Calculations on Nb₂TiVO₈ (Cm) with DFT (PBEsol) yield a smallest first-neighbour distance of vanadium of 1.849 angstrom and a largest V–ligand distance in the first coordination shell of 2.186 angstrom.

With rVV10, we obtain for VHfS₄ (C2/m) a heat of formation of -1.27 eV atom⁻¹.

With DFT (PBE), we obtain for kesterite-type Cu₂ZnSnS₄ a theoretical band gap of 0.18 eV.

With PBE+SOC, we obtain for an atomically thin sheet of GaS (+1.5% in-plane uniaxial strain perpendicular to the shortest lattice vector, other dimensions fixed) a VBM depth below vacuum of 6.22 eV.